[Fe(CN)2(H2O)4]+ in aqueous media, octahedral, doublet, ligand bound by 2 C; ligand, in any protonation state: cyanide by ωB97M-V/SMD//B3LYP-D4 with no outer waters => Wiberg bond order between iron and the coordinating carbon of the ligand 0.64, smallest WBI between Fe and a coordinated water molecule 0.22, highest Wiberg bond index (WBI) between Fe and a coordinated water molecule 0.36